Crystal  Symmetry  Functional  Shear modulus [GPa]  Tensile modulus [GPa]
Cu3 O4 Sr1  P4/mmm, #123  r2SCAN+rVV10  47  122
Ta2Ni3  Immm  DFT-r2SCAN  46  128